First-principles data

Q: What does r2SCAN give for the Ir(Pt) defect (14-fold site) in intermetallic Fe3Co3Pt2Ni2 (space group Pm) (1 in 6)?
A: The density of states within about 0.4 eV of the Fermi level is 0.653 states/eV per atom, the spin polarisation near the Fermi level is -58.41 %, the net spin moment of the cell is 50.17 μB and the largest spin moment on one atom is 3.020 μB.

Q: What does r2SCAN give for Mn substituting for Ir in Fe7Ir (space group P4/mmm) (1 in 4)?
A: The lattice constant a is 4.103 Å, the lattice constant c is 5.797 Å, the mean distance from the doped site to its 8 nearest neighbours is 2.531 Å and the change in volume per atom is -0.062 %.

Task: estimate the r²SCAN+rVV10 result for titanium vanadium nickel silicide (TiV2NiSi2) (space group R-3m).
Answer: theoretical band gap 0.00 eV

Q: What does r²SCAN+D3(BJ) give for a sheet of MoVS3Se (space group Pm) (1 layer)?
A: The mean distance to the nearest neighbour is 2.374 Å, the height between the outermost atoms is 3.175 Å, the lattice constant a is 3.208 Å and the lattice constant b is 5.573 Å.